| Crystal | Space group | Case | Theory | Work function Φ [eV] |
|---|---|---|---|---|
| RhSb2 | P21/c | (100) surface, ending in Sb over Rh | r2SCAN | 4.77 |